{"formula": "Ti2VMoN4", "sg": "Cm", "xc": "GFN1-xTB (tight binding)", "volume per atom [Å^3/atom]": 8}
{"formula": "In2Ga3AlN6", "sg": "Cm", "case": "+1.2% biaxial strain in the (100) plane", "xc": "GFN1-xTB (tight binding)", "strain energy per atom [meV per atom]": 1.770, "average of the two in-plane principal stresses (tension taken as positive) [GPa]": 1.663}
{"formula": "trigonal SiGe", "sg": "P3m1", "xc": "PBE", "calculated Eg^dir [eV]": 0.394}
{"formula": "trigonal tin platinum selenide (SnPtSe₄)", "sg": "P-3m1", "xc": "PBE+D3(BJ)", "electronic DOS in a window of about ±0.2 eV centered on the Fermi energy [states/eV per atom]": 0.169}
{"formula": "CdHgZnTe3", "sg": "Imm2", "case": "+3% biaxial strain in the (001) plane, other dimensions held", "xc": "PBEsol", "remark": "doubtful: the gap is so narrow that the bands may be crossed or inverted", "calculated Eg^dir [eV]": 0.130}
{"formula": "trigonal zirconium platinum sulfide (ZrPtS₄)", "sg": "P-3m1", "xc": "PBEsol", "conduction-band effective mass [m0]": 0.52}
{"formula": "orthorhombic Cd₃SeTe₂", "sg": "Imm2", "xc": "PBE0", "calculated Eg^dir [eV]": 2.124}
{"formula": "SnGe2Se3", "sg": "C2/m", "xc": "PBE", "volume per atom [Å^3/atom]": 24}
{"formula": "tetragonal strontium scandium niobium oxide (Sr₂ScNbO₆)", "sg": "P4/mmm", "xc": "PBEsol", "remark": "doubtful", "harmonic average of the effective mass of holes over crystal directions [m0]": 1.426}
{"formula": "Ta2NbC3", "sg": "P-3m1", "case": "at 6 GPa", "xc": "PET-MAD-S 1.6 (machine-learned potential)", "volume per atom [Å^3/atom]": 11}
{"formula": "NiCdGe8", "sg": "C222", "xc": "PBEsol", "E_form [eV atom⁻¹]": 0.1}
{"formula": "monoclinic hafnium tantalum palladium silicide (HfTaPd₂Si₄)", "sg": "Pm", "case": "ε_biax = +2% in the (100) plane, all other strains zero", "xc": "LDA", "electronic DOS in a window of about ±0.2 eV centered on the Fermi energy [states/eV per atom]": 0.320}
{"formula": "CuAu-ordered GaInSb₂", "xc": "PBE", "softest optical mode frequency at q = 0 (negative if unstable) [1/cm]": 43.93}
{"formula": "BiSeI", "sg": "Pnma", "case": "+1.6% uniaxial strain along [010]", "xc": "PBE+D3(BJ)", "conduction-band effective mass [m0]": 0.27}
{"formula": "rhombohedral InBSb₂", "sg": "R3m", "xc": "PBEsol", "remark": "doubtful: it includes the strain energy of another functional's geometry", "E_form [eV atom⁻¹]": 0.4}
{"formula": "LiBiTiSnO6", "sg": "R3", "case": "+0.75% uniaxial strain along [11-20]", "xc": "r2SCAN", "strain energy per atom [meV per atom]": 0.035, "uniaxial stress σ (positive in tension) [GPa]": 0.166}